Computed values

- AlN (P63mc), ordered alloy with Bi on 1 of 8 N sites, wurtzite structure, neutral Al8N7Bi cell of symmetry P3m1, in shear on (10-10) along [-12-10], other stresses relaxed: DFT (PBEsol) Cauchy shear stress at 19.2% shear strain 8.15 GPa, Cauchy shear stress at 20.1% shear strain 7.99 GPa
- RuSi (Pm-3m), in shear on (112) along [11-1], other stresses relaxed: r2SCAN meta-GGA Cauchy shear stress at 1.4% shear strain 1.80 GPa, Cauchy shear stress at 3.5% shear strain 4.65 GPa, Cauchy shear stress at 7% shear strain 9.34 GPa, Cauchy shear stress at 10.5% shear strain 13.5 GPa
- BN (P63/mmc), layered hexagonal structure, in shear on (10-10) along [-12-10], other stresses relaxed: r2SCAN+rVV10 (remark: past the first instability in r2SCAN+rVV10) Cauchy shear stress at 24.5% shear strain 78.2 GPa, Cauchy shear stress at 28% shear strain 85.7 GPa, Cauchy shear stress at 31.5% shear strain 91.0 GPa, Cauchy shear stress at 35% shear strain 94.4 GPa, Cauchy shear stress at 38.5% shear strain 95.6 GPa, Cauchy shear stress at 42% shear strain 94.1 GPa
- silica (P41212), α-cristobalite structure, in shear on (011) along [100], other stresses relaxed: DFT (PBEsol) Cauchy shear stress at 1.4% shear strain 0.47 GPa, Cauchy shear stress at 3.5% shear strain 1.15 GPa, Cauchy shear stress at 7% shear strain 2.29 GPa, Cauchy shear stress at 10.5% shear strain 3.39 GPa, Cauchy shear stress at 14% shear strain 4.46 GPa, Cauchy shear stress at 17.5% shear strain 5.50 GPa
- TiO2 (P42/mnm), rutile-type structure, in shear on (010) along [001], other stresses relaxed: DFT (PBEsol) Cauchy shear stress at 1.4% shear strain 1.68 GPa
- indium phosphide (F-43m), ordered alloy formed by replacing 1 out of every 8 P atoms with Sb, neutral In8P7Sb cell of symmetry F-43m, in shear on (111) along [11-2], other stresses relaxed: r2SCAN meta-GGA Cauchy shear stress at 21% shear strain 3.49 GPa, Cauchy shear stress at 24.5% shear strain 3.76 GPa, Cauchy shear stress at 28% shear strain 3.95 GPa, Cauchy shear stress at 29.8% shear strain 3.99 GPa, Cauchy shear stress at 31.5% shear strain 3.99 GPa, Cauchy shear stress at 33.2% shear strain 3.89 GPa
- sodium chloride (Fm-3m), in shear on (111) along [11-2], other stresses relaxed: RPBE (remark: past the first instability in r2SCAN) Cauchy shear stress at 26.2% shear strain 2.70 GPa, Cauchy shear stress at 27.1% shear strain 2.74 GPa, Cauchy shear stress at 28% shear strain 2.77 GPa, Cauchy shear stress at 28.9% shear strain 2.81 GPa, Cauchy shear stress at 29.8% shear strain 2.84 GPa, Cauchy shear stress at 30.6% shear strain 2.87 GPa
- indium (I4/mmm), body-centred tetragonal structure, in shear on (011) along [11-1], other stresses relaxed: r2SCAN meta-GGA (remark: in r2SCAN the structure is unstable, or nearly so, even before it's strained; so low a stress is rough, and there may be a later peak) Cauchy shear stress at 1.4% shear strain 0.06 GPa, Cauchy shear stress at 2.4% shear strain 0.10 GPa, Cauchy shear stress at 3% shear strain 0.11 GPa, Cauchy shear stress at 3.5% shear strain 0.12 GPa, Cauchy shear stress at 3.9% shear strain 0.12 GPa, Cauchy shear stress at 4.4% shear strain 0.13 GPa
- Ru (Fm-3m), in shear on (111) along [11-2], other stresses relaxed: r2SCAN meta-GGA Cauchy shear stress at 1.4% shear strain 2.12 GPa, Cauchy shear stress at 3.5% shear strain 5.17 GPa, Cauchy shear stress at 7% shear strain 10.5 GPa
- copper dialuminide (I4/mcm), C16 structure, in shear on (110) along [1-11], other stresses relaxed: r2SCAN meta-GGA Cauchy shear stress at 1.4% shear strain 0.75 GPa, Cauchy shear stress at 3.5% shear strain 1.71 GPa, Cauchy shear stress at 7% shear strain 3.15 GPa, Cauchy shear stress at 10.5% shear strain 4.30 GPa, Cauchy shear stress at 14% shear strain 5.60 GPa, Cauchy shear stress at 17.5% shear strain 6.72 GPa
- IrAl3 (P63/mmc), Na3As-type structure, in shear on (01-10) along [2-1-10], other stresses relaxed: DFT (PBEsol) Cauchy shear stress at 19.2% shear strain 8.39 GPa, Cauchy shear stress at 19.7% shear strain 8.40 GPa
- InAs (F-43m), in shear on (001) along [100], other stresses relaxed: DFT (PBEsol) Cauchy shear stress at 21% shear strain 6.60 GPa, Cauchy shear stress at 24.5% shear strain 7.06 GPa, Cauchy shear stress at 26.9% shear strain 7.17 GPa, Cauchy shear stress at 28% shear strain 7.15 GPa, Cauchy shear stress at 28.9% shear strain 7.09 GPa, Cauchy shear stress at 29.8% shear strain 6.83 GPa
- vanadium nitride (Fm-3m), in shear on (001) along [110], other stresses relaxed: RPBE (remark: in r2SCAN the structure is unstable, or nearly so, even before it's strained) Cauchy shear stress at 21% shear strain 19.2 GPa, Cauchy shear stress at 24.5% shear strain 22.1 GPa, Cauchy shear stress at 28% shear strain 25.0 GPa, Cauchy shear stress at 31.5% shear strain 27.5 GPa, Cauchy shear stress at 35% shear strain 29.2 GPa, Cauchy shear stress at 36.4% shear strain 29.5 GPa
- pentamolybdenum trisilicide (I4/mcm), W5Si3-type structure, in shear on (110) along [1-11], other stresses relaxed: DFT (PBEsol) Cauchy shear stress at 21% shear strain 19.0 GPa, Cauchy shear stress at 23.3% shear strain 19.5 GPa, Cauchy shear stress at 24.5% shear strain 19.4 GPa, Cauchy shear stress at 25.4% shear strain 19.1 GPa
- BeCu (Pm-3m), in shear on (112) along [-1-11], other stresses relaxed: r2SCAN meta-GGA Cauchy shear stress at 17.5% shear strain 3.94 GPa, Cauchy shear stress at 21% shear strain 4.36 GPa
- tungsten carbide (P-6m2), WC-type structure, in shear on (0001) along [2-1-10], other stresses relaxed: RPBE (remark: past the first instability in r2SCAN) Cauchy shear stress at 17.5% shear strain 39.0 GPa, Cauchy shear stress at 21% shear strain 41.0 GPa, Cauchy shear stress at 22.9% shear strain 41.5 GPa, Cauchy shear stress at 24.5% shear strain 41.2 GPa, Cauchy shear stress at 26.2% shear strain 39.9 GPa, Cauchy shear stress at 28% shear strain 37.5 GPa
- silver (Fm-3m), in shear on (001) along [110], other stresses relaxed: r2SCAN meta-GGA (remark: past the first instability in r2SCAN) Cauchy shear stress at 14% shear strain 4.31 GPa, Cauchy shear stress at 17.5% shear strain 4.62 GPa, Cauchy shear stress at 21% shear strain 4.64 GPa, Cauchy shear stress at 24.5% shear strain 4.51 GPa
- germanium (Fd-3m), ordered alloy formed by replacing 1 out of every 16 Ge atoms with Si, neutral Ge15Si cell of symmetry F-43m, in shear on (111) along [11-2], other stresses relaxed: RPBE Cauchy shear stress at 21% shear strain 5.04 GPa, Cauchy shear stress at 24.5% shear strain 5.06 GPa, Cauchy shear stress at 28% shear strain 4.98 GPa, Cauchy shear stress at 31.5% shear strain 4.92 GPa
- AlTi2N (P63/mmc), MAX-phase structure, in shear on (0001) along [2-1-10], other stresses relaxed: RPBE Cauchy shear stress at 15.2% shear strain 12.6 GPa, Cauchy shear stress at 17.5% shear strain 12.1 GPa
- barium fluoride (Fm-3m), fluorite-type structure, in shear on (001) along [110], other stresses relaxed: r2SCAN meta-GGA Cauchy shear stress at 1.4% shear strain 0.37 GPa, Cauchy shear stress at 3.5% shear strain 0.91 GPa, Cauchy shear stress at 7% shear strain 1.81 GPa, Cauchy shear stress at 10.5% shear strain 2.64 GPa, Cauchy shear stress at 14% shear strain 3.43 GPa, Cauchy shear stress at 17.5% shear strain 4.09 GPa
- silicon carbide (P63mc), 6H polytype, in shear on (0001) along [2-1-10], other stresses relaxed: DFT (PBEsol) Cauchy shear stress at 21% shear strain 26.7 GPa, Cauchy shear stress at 24.5% shear strain 28.7 GPa, Cauchy shear stress at 28% shear strain 29.5 GPa, Cauchy shear stress at 29.8% shear strain 29.4 GPa
- platinum dialuminide (Fm-3m), fluorite-type structure, under a constant hydrostatic pressure of 4 GPa, in shear on (001) along [110], other stresses relaxed, stress and strain counted from the hydrostatic state: DFT (PBEsol) (remark: past the first instability in r2SCAN) Cauchy shear stress at 28% shear strain 7.13 GPa, Cauchy shear stress at 29.8% shear strain 6.85 GPa
- trimolybdenum silicide (Pm-3n), Cr3Si-type structure, in shear on (011) along [100], other stresses relaxed: r2SCAN meta-GGA Cauchy shear stress at 21% shear strain 21.4 GPa, Cauchy shear stress at 24.5% shear strain 23.1 GPa
- Cu3Sn (Pmmn), D0a structure, axes b < c < a, in shear on (010) along [100], other stresses relaxed: RPBE Cauchy shear stress at 1.4% shear strain 0.69 GPa, Cauchy shear stress at 3.5% shear strain 1.64 GPa, Cauchy shear stress at 7% shear strain 2.93 GPa, Cauchy shear stress at 10.5% shear strain 3.99 GPa, Cauchy shear stress at 14% shear strain 4.37 GPa, Cauchy shear stress at 16.3% shear strain 4.42 GPa
- hafnium diboride (P6/mmm), AlB2-type structure, in shear on (0001) along [1-100], other stresses relaxed: RPBE (remark: past the first instability in r2SCAN) Cauchy shear stress at 24.5% shear strain 39.5 GPa, Cauchy shear stress at 26.2% shear strain 39.8 GPa, Cauchy shear stress at 28% shear strain 39.4 GPa, Cauchy shear stress at 31.5% shear strain 38.4 GPa
- zinc telluride (F-43m), in shear on (111) along [11-2], other stresses relaxed: RPBE Cauchy shear stress at 21% shear strain 2.45 GPa, Cauchy shear stress at 24.5% shear strain 2.66 GPa, Cauchy shear stress at 28% shear strain 2.83 GPa, Cauchy shear stress at 31.5% shear strain 2.97 GPa, Cauchy shear stress at 35% shear strain 3.09 GPa, Cauchy shear stress at 38.5% shear strain 3.20 GPa